DFT results

We ran MACE-MPA-0 (machine-learned potential) on a neutral Ba self-interstitial in ScBaAsO5 in C2/c (32 atoms per supercell, pure elements as reference) and found that its formation energy E_f is 0.63 eV.
We ran DFT-HSE06 on a neutral Au-on-Zr antisite defect in GaAuZr in P3m1 (54 atoms per supercell, pure elements as reference) (remark: doubtful: it includes the strain energy of another functional's geometry) and found that its formation energy E_f is 2.59 eV.